When F(i) in alpha-quartz O2Si (charge 0, spin 1/2, about C1 symmetry, nucleus: O with 2 Si at 1.61 to 1.62 Å, 2.21 Å from the atom with the most spin) is calculated with DD-PBE0 on HSE06 geometries, the isotropic ¹⁷O hyperfine coupling a is -70.6 MHz, the axial ¹⁷O hyperfine coupling b (A∥ = a + 2b) is -18.0 MHz, the quadrupole coupling eQVzz/h of ¹⁷O is -5.54 MHz and the net spin on the atom (in its Voronoi cell) is 0.098 electrons.

We ran hybrid DFT (HSE06) on interstitial N next to interstitial N in monoclinic HfO2 (P21/c) (charge -1, spin 1/2, about Ci symmetry, nucleus: O with 4 Hf at 2.13 to 2.35 Å, 2.57 Å from the atom with the most spin, mean of 2 alike) and found that its isotropic ¹⁷O hyperfine coupling a is -0.55 MHz, its axial ¹⁷O hyperfine coupling b (A∥ = a + 2b) is -0.48 MHz, its quadrupole coupling eQVzz/h of ¹⁷O is 0.59 MHz, its field-gradient asymmetry η is 0.29 and its net spin on the atom (in its Voronoi cell) is 0.002 electrons.

When a Ge(Al)-V(O) pair in α-Al2O3 (charge -2, spin 1/2, about C1 symmetry, nucleus: O with 3 Al at 1.77 to 1.85 Å, 2.41 Å from the atom with the most spin) is calculated with DD-PBE0 on HSE06 geometries, the isotropic ¹⁷O hyperfine coupling a is -90.6 MHz, the axial ¹⁷O hyperfine coupling b (A∥ = a + 2b) is -13.3 MHz, the quadrupole coupling eQVzz/h of ¹⁷O is 2.60 MHz and the net spin on the atom (in its Voronoi cell) is 0.094 electrons.

We ran DD-PBE0 on HSE06 geometries on Pt on Ga's site in InGaZnO4 (P2/m) (Ga and Zn ordered in rows, charge 0, spin 1/2, about Cs symmetry, nucleus: O with 2 Ga at 1.88 to 2.15 Å and 2 Zn at 1.99 Å, 3.61 Å from the atom with the most spin) and found that its isotropic ¹⁷O hyperfine coupling a is -8.62 MHz, its axial ¹⁷O hyperfine coupling b (A∥ = a + 2b) is -1.35 MHz and its net spin on the atom (in its Voronoi cell) is 0.010 electrons.

When a F(i)-H(i) pair in m-O2Zr (charge +1, spin 1/2, about C1 symmetry, nucleus: O with 1 F at 2.14 Å, 3 Zr at 2.19 to 2.23 Å and 1 O at 2.25 Å, with the most spin) is calculated with hybrid DFT (HSE06), the isotropic ¹⁷O hyperfine coupling a is -63.1 MHz, the axial ¹⁷O hyperfine coupling b (A∥ = a + 2b) is -116 MHz, the quadrupole coupling eQVzz/h of ¹⁷O is -11.7 MHz, the field-gradient asymmetry η is 0.18, the net spin on the atom (in its Voronoi cell) is 0.728 electrons and the net s spin on the atom (in its PAW sphere) is 0.013 electrons.

We ran hybrid DFT (HSE06) on Cu(Hf) in ordered Hf0.5Zr0.5O2 (Pc) (polar orthorhombic phase, Hf and Zr in alternate (001) planes, charge -1, spin 1, about C1 symmetry, nucleus: O with 1 Cu at 2.09 Å, 1 Hf at 2.13 Å and 2 Zr at 2.13 to 2.25 Å, 2.09 Å from the atom with the most spin) and found that its isotropic ¹⁷O hyperfine coupling a is -23.4 MHz, its axial ¹⁷O hyperfine coupling b (A∥ = a + 2b) is -12.1 MHz, its quadrupole coupling eQVzz/h of ¹⁷O is -2.24 MHz, its field-gradient asymmetry η is 0.46, its net spin on the atom (in its Voronoi cell) is 0.139 electrons and its net s spin on the atom (in its PAW sphere) is 0.006 electrons.